Compound  System  Theory  Remark  ¹¹⁵In quadrupolar coupling constant C_Q [MHz]
a-InGaZnO4 model prepared by cooling at 270 K/ps  In atom (bonded to 6 O; 2.21 Å from the defect) at an O vacancy holding one H (charge +1; as H on metal; the missing O was bonded to 1 In and 2 Zn; nearest metals Zn at 1.8 Å, In at 2.2 Å, Zn at 2.3 Å, In at 2.8 Å and Ga at 3.1 Å)  LAK on r²SCAN geometries  such values missed their lab check, which had only other elements; a learned potential made the glass; includes a lasting rearrangement of the glass; the sign means little, as η is near 1  -208